Computed values

We ran optB88-vdW on Sb2OS2 (space group C2/m) and found that its orientationally averaged effective hole mass (harmonic average) is 1.429 mₑ.